crystal & symmetry & system & theory & remark & maximum zone-center phonon frequency (no LO-TO splitting) [cm^-1] \\
\hline
AlGa$_2$N$_3$ & Immm & ε_[100] = -2%, uniaxial & PBEsol & without LO-TO splitting & 625 \\